First-principles data

crystal, space group, theory, result
FeCmTeO6, "P-31c, no. 163", r²SCAN+U, ab-plane hole mass 3.9 m_0; mh* (∥ c) 2.1 m_0
La2Sb2TeS, "P4mm, no. 99", r²SCAN+rVV10, colour parameter L* 62; a* (CIELAB colour) 2; color parameter b* -2; chroma in the CIE L*a*b* colour space 3
FeMoO4Cl, "P4/nmm, no. 129", r²SCAN+U, Pugh ratio (K/G) 2.17; longitudinal speed of sound 4.07 km/s; transverse sound velocity 2.17 km/s; average elastic wave velocity vm 2.43 km/s; Debye temp. 281 K; amorphous limit of the lattice thermal conductivity 0.71 W m-1 K-1
NaFePO4 (sodium iron phosphate), "Pnma, no. 62", r²SCAN+U, "normalized volume derivative of the magnetic moment, (V/M)(dM/dV) 0.01; bulk modulus 94.6 GPa"
ZrTaC, "P3m1, no. 156", r²SCAN, Zr magnetic moment 0.10 μB; Ta magnetic moment 0.08 μB
PaGeV2O8, "Cmm2, no. 35", r²SCAN+U, atomic volume 11.1 Å³ per atom
NaMnUSe4, "Imma, no. 74", r²SCAN+rVV10, calculated Eg (with SOC) 0.00 eV
BaNiPdO4, "Imma, no. 74", r²SCAN+U, hole effective mass along [100] 0.86 m_0; mh* (∥ c) 2.1 m_0; hole effective mass along the b axis 4.6 m_0